First-principles data

Formula	Symmetry	Functional	Remark	Result
AsCs5P4Se12	#84	r2SCAN+rVV10	-	in-plane (ab) electron effective mass 14 m_0; c-axis electron effective mass 1.0 m_0
AlAu4ScZn2	#166	r2SCAN meta-GGA	-	L* 85; CIELAB a* (+ red, − green) 0.00; CIELAB b* (+ yellow, − blue) 2; metric chroma C*_ab 2
C11H7O3Re	P-1	r2SCAN+rVV10	-	effective electron mass at 4° to the a direction 5.8 m_0; conduction-band effective mass 5° off the ac-plane normal 7.5 m_0; electron effective mass in a direction tilted 4 degrees from the perpendicular to the ab plane 36 m_0
YScFe4B4	P4/mmm	r2SCAN meta-GGA	-	volume 11.2 Å^3/atom
Ag6Al5Zn	#12	r2SCAN meta-GGA	-	bare conduction-electron plasma energy E_p 6.48 eV; minimum unscreened plasma energy over polarizations 6.18 eV; lowest plasmon frequency 12.68 eV; localized surface plasmon resonance quality factor −ε_1/ε_2 at 633 nm 0.37; solar absorptance of an opaque sample 28 %; visible transmittance T_vis at a film thickness of 10 nm 13 %
Ca5Sn2	#66	r2SCAN meta-GGA	-	imaginary part of the interband dielectric function at 3 eV 11; imaginary part of the interband dielectric function at 5 eV 4.3
CaIO4Re	#12	r2SCAN+rVV10	-	electron effective mass m_n* (density of states) 3.1 m_0; 300 K effective density of conduction-band states N_C 1.4e+20 cm^-3; energy separation to the next conduction band 0.00 eV; effective mass (holes) 7.3 m_0; m*_DOS,h 8.0 m_0; VB effective density of states at 300 K 5.7e+20 cm^-3
CsMnS3Ti	#2	r2SCAN meta-GGA	-	minimum Mn–S interatomic distance 2.29 Å; minimum Ti–S interatomic distance 2.47 Å; minimum Cs–S interatomic distance 3.45 Å
AlCu5Y	#62	r2SCAN meta-GGA	-	average Y Bader charge 1.70 e; average Cu Bader charge -0.55 e; average Al Bader charge 1.06 e
Au6Hf2Mg	#12	r2SCAN meta-GGA	-	volume 18.2 Å^3/atom
VPdPt	Cmcm	r2SCAN meta-GGA	-	average Bader volume of V 9.7 Å3; average Bader volume of Pd 15.2 Å3; average Bader volume of Pt 18.7 Å3
Fe5GaAl2	I4/mmm	r2SCAN meta-GGA	-	unscreened plasma frequency 4.78 eV; square root of the mean-square Fermi velocity 3.96 ×10⁵ m/s; figure of merit ρ_0λ 11.3 ×10⁻¹⁶ Ω m²; smallest principal plasma frequency 4.57 eV; max. plasma freq. 4.88 eV; product of resistivity and electron mean free path along the most favourable axis 11.1 ×10⁻¹⁶ Ω m²
NiAuZn2	P4/mmm	r2SCAN meta-GGA	-	bare conduction-electron plasma energy E_p 7.41 eV; minimum unscreened plasma energy over polarizations 7.35 eV; lowest plasmon frequency 12.64 eV; localized surface plasmon resonance quality factor −ε_1/ε_2 at 633 nm 0.98; solar absorptance of an opaque sample 29 %; visible transmittance T_vis at a film thickness of 10 nm 45 %
In3NiSn2Y3	#189	r2SCAN meta-GGA	metallic, and in good metals electrons carry most of the heat	Pugh's ratio B/G 1.83; longitudinal speed of sound 4.18 km/s; transverse elastic wave velocity v_t 2.35 km/s; mean sound speed 2.61 km/s; characteristic Debye temperature Θ 270 K; minimum phonon thermal conductivity 0.60 W m⁻¹ K⁻¹
O6Ra3Se	#148	HSE06 hybrid DFT	-	computed direct gap E_g^dir 4.33 eV; bandgap calculated with spin–orbit coupling (SOC) 4.22 eV; computed smallest direct gap including spin–orbit coupling (SOC) 4.33 eV
AsLaNiPdSb	#129	r2SCAN meta-GGA	-	centroid of the occupied Pd 4d PDOS (E_F = 0) -3.16 eV; number of electrons in occupied 5s states per Sb atom 1.6; centroid of the occupied Sb 5s PDOS (E_F = 0) -10.02 eV; number of electrons in occupied 5p states per Sb atom 3.4; centroid of the occupied Sb 5p PDOS (E_F = 0) -4.07 eV; number of electrons in occupied 4s states per As atom 1.6